hydroxylated α-cristobalite SiO₂(101) (single silanols, 4.9 OH/nm²), gain peak (mostly the O-H stretch of hydrogen-bonded OH bonded to Si; the higher in wavenumber of 2 such) in the infrared difference spectrum (after less before, reacting groups only, field normal to the surface, 20 cm-1 line width) of the step O-Hf(C5H5)(NMe2)2* → O-HfH(C5H5)(NMe2)* + MeN=CH2 (earlier: HfCp(NMe2)3 binds at O-H and loses NMe2 as HNMe2), lateral cell size 1.6 nm²
functional: r²SCAN+rVV10
remark: not checked against measurements; the product may have lower forms
integrated absorption intensity A gained per cell, as for one IR line of equal height: 220 km/mol